Simulation summary

With PBEsol on r²SCAN+rVV10 geometries, we obtain for a substrate-free ZrO₂ film 6 cation layers thick, cut parallel to the (101) plane of the tetragonal P42/nmc crystal (indexed on a 3.6 × 3.6 × 5.2 Å cell, bare, doped with 1 Mg for Zr and 1 O vacancy per 45 Å² cell, dopants in the outermost cation layer) (remark: not checked against measurements) a solution energy (taking up rock-salt MgO and giving off monoclinic ZrO2) of 0.149 eV per Mg and a change on doping in the vacuum-level step (face near the dopants minus far face) of -0.24 eV.

With r²SCAN+rVV10//rev-vdW-DF2, we obtain for *CH₃C(CH)NH₂ → *CH₃C(C)NH₂ + *H over Pt(111) (remark: the same calculation in rev-vdW-DF2 missed its lab check) an activation barrier from the adsorbed reactant of 0.48 eV.

Calculations on a surface O atom (bonded to 2 H and 2 La; donating an H bond to F, donating an H bond to O; 0.2 Å above the adsorbate-free surface's top heavy atom) beside intact adsorbed MoF6 on hydroxylated hexagonal La₂O₃(0001) (10.0 OH/nm²) (coverage 0.83 per nm²) with r²SCAN on r²SCAN+rVV10 geometries (remark: one of several forms of this termination; the surface is metastable, as it has a lower form; a bond of the surface opens) yield a Bader charge of O (ground state) of -1.36 e.

Calculations on the reaction Co(Me-amd)2* → Co(Me-amd)* + Me-amd* on Si-terminated CoSi2(111) precovered with 16.1 Si per nm² (1.49 nm² cell, Me-amd: N,N'-dimethylacetamidinate) with harmonic transition-state theory on rev-vdW-DF2 (remark: this method missed its lab check on clean surfaces' barriers; the saddle has no imaginary mode on a rigid slab; may be too fast, as any rise to the separated fragments isn't counted) yield a log10 of the forward rate constant in s⁻¹ (200 °C) of 4.9, a log10 of the forward rate constant in s⁻¹ (300 °C) of 6.3, a log10 of the forward rate constant in s⁻¹ (400 °C) of 7.3 and a log10 of the reaction probability per collision from the gas (300 °C) of 0.0.

Calculations on a surface Cu atom (bonded to 9 Cu, and to Al of the adsorbate; level with the adsorbate-free surface's top heavy atom; Cu-Cu 2.48 to 2.53 Å, Cu-adsorbate Al 2.52 Å; one of 2 alike) beside the adsorbed product of the step AlMe3 → AlMe2* + Me* on clean Cu(111) (coverage 1.14 per nm²) with RPBE ΔSCF on r²SCAN+rVV10 geometries (remark: its lab check passed, but had no case like this; the product may have lower forms) yield a core-level Cu 2p3/2 binding energy (from the Fermi level, calibrated to one measured line) of 932.88 eV and a core-level Cu 2p3/2 binding-energy shift (relative to the substrate's own line) of 0.07 eV.

Calculations on La-site Gd in rhombohedral lanthanum aluminium oxide with DD-RSH-CAM (remark: this charge state isn't settled) yield a distance from the Gd atom to its nearest neighbour, O (charge +2) of 2.34 Å, a displacement of the Gd atom from the lattice site (charge +2) of 0.29 Å, a distance from the Gd atom to its nearest neighbour, O (charge 0) of 2.41 Å and a displacement of the Gd atom from the lattice site (charge 0) of 0.04 Å.

With rev-vdW-DF2, we obtain for the band of the Mo-O stretch of O bonded to Mo (one mode per cell) at the reacting site before the step O-MoOCl3* + NH3 → O-MoOCl2(NH2)* + HCl (earlier: MoOCl4 binds at O-H and loses Cl as HCl) on alpha-cristobalite SiO₂ (101) surface carrying 4.9 × 10¹⁴ single silanols/cm² (1.6 nm² cell) (remark: not checked against measurements) an infrared intensity (per cell, field normal to the surface) of 9.3 km/mol.

With HSE06, we obtain for a Ge monovacancy in the vicinity of the Si₀.₅Ge₀.₅(001)/SiO₂ interface with Si₀.₅Ge₀.₅ epitaxially strained to Si (6.4 Å into the Si0.5Ge0.5 from interface 1, at a site bonded to 2 Ge + 2 Si) (remark: one site in one model; a nearby site is lower; a lower state of another sort isn't counted; this method missed its lab check) a vertical level above valence band of Si0.5Ge0.5 (charge 0 to -1) of 0.34 eV, a relaxation energy after the vertical transition (charge 0 to -1) of 0.15 eV, a vertical level above valence band of Si0.5Ge0.5 (charge -1 to 0) of 0.04 eV, a relaxation energy after the vertical transition (charge -1 to 0) of 0.15 eV and a mass-weighted displacement ΔQ between the charge states (0/-1) of 2.4 amu^½ Å.

Calculations on the Li-N pair (Li_Mg–N_O) in rock-salt magnesium monoxide (charge +1, spin 1/2, about C1 symmetry, nucleus: O with 5 Mg at 2.02 to 2.07 Å and 1 Li at 2.30 Å, 2.73 Å from the atom with the most spin) with DD-PBE0 on HSE06 geometries (remark: this charge is never the stable one) yield an isotropic ¹⁷O hyperfine coupling a of -4.24 MHz, an axial ¹⁷O hyperfine coupling b (A∥ = a + 2b) of -4.08 MHz, a quadrupole coupling eQVzz/h of ¹⁷O of 1.10 MHz and a net spin on the atom (in its Voronoi cell) of 0.021 electrons.

With LDA on PBEsol geometries, we obtain for randomly placed Ru atoms on W sites in WC [P-6m2] (11.8 per 100 lattice sites, or 24% of the W sites) a density of states at the Fermi level of 0.27 states/(eV atom).

With r²SCAN+rVV10, we obtain for the reaction SnBr* + 3 F* → Sn vacancy + SnF3Br(g) at a top Sn atom (originally bonded to 5 O and 1 F) on SnO₂(110) (rutile, fluorinated, F coverage 9.3 nm⁻²) (1.29 nm² cell) (remark: not checked against measurements; sensitive to the slab's thickness) a desorption energy of the etch product of 5.71 eV.

With r2SCAN, we obtain for an H atom (of a hydroxyl; nearest O at 0.982 and 1.95 Å; its O has Zn at 2.03 Å (which has 5 O), Zn at 2.19 Å (4 O), In at 2.28 Å (6 O)) at an O vacancy holding two H (charge +2; as one H on metal and a hydroxyl; the missing O was bonded to 2 Ga and 1 Zn; nearest metals Ga at 1.8 Å, Ga at 1.9 Å, Zn at 2.6 Å, Zn at 3.2 Å and Ga at 3.4 Å) in amorphous In-Ga-Zn oxide (In:Ga:Zn = 1:3:6) (remark: such values missed their lab check, which had only other elements; a learned potential made the glass) a quadrupole coupling C_Q of ²H of 0.245 MHz and a field-gradient asymmetry η of 0.03.

Calculations on the Ge-Zr pair (Ge_Al–Zr_Al) in α-aluminum(III) oxide (charge +1, spin 1/2, about C3 symmetry, nucleus: O with 2 Al at 1.82 to 1.83 Å and 1 Zr at 2.08 Å, 2.34 Å from the atom with the most spin, mean of 3 alike) with DD-PBE0 on HSE06 geometries (remark: this charge is never the stable one; the sign means little, as η is near 1) yield a quadrupole coupling eQVzz/h of ¹⁷O of -2.58 MHz.

With HSE06-D3(BJ)//r²SCAN+rVV10, we obtain for the etch step (*C)2(*CH)CH + H2O2(g) → (*C)2CH(OH) + *CH(OH) (H2O2 breaking the C-C dimer bond) on H-terminated diamond(100)-(2×1) with one H per dimer atom (1.01 nm² cell) (remark: not checked against measurements) a reaction energy (from the separated reactants to the product) of -0.15 eV and a reaction energy (from the separated reactants to the product, at the best site found) of -0.47 eV.

With ωB97M-V/SMD//B3LYP-D4, we obtain for aqueous Al-P scission with H₃PO₄ as the etching species (Al(OH)₂(H₂O)-PH₂ cluster for AlP) (3 further explicit waters, etchant at 1 mol/L, a path on which the metal first binds the new group) (remark: this method missed its lab check; the change with temperature is unreliable; the metal has fewer neighbors than in many solids, so may react far more easily than its film; the metal may hold too few waters; ωB97M-V's barriers on metals are below measured ones) a Gibbs energy barrier at 80 °C (largest rise from the reactants or any minimum reached first) of 31.5 kJ/mol, a log10 of the Eyring rate per bond in s⁻¹ (80 °C, 1 mol/L of etchant) of 8.2, a Gibbs energy barrier at 160 °C (largest rise from the reactants or any minimum reached first) of 34.0 kJ/mol and a log10 of the Eyring rate per bond in s⁻¹ (160 °C, 1 mol/L of etchant) of 8.8.

Calculations on an O atom (bonded to 2 In and 1 Ga at 1.82 to 2.10 Å) in amorphous 3:2:1 indium-gallium-zinc oxide (defect-free, quenched sample 7) with r2SCAN (remark: such values missed their lab check; a learned potential made the glass) yield a quadrupole coupling C_Q of ¹⁷O of 5.06 MHz and a field-gradient asymmetry η of 0.36.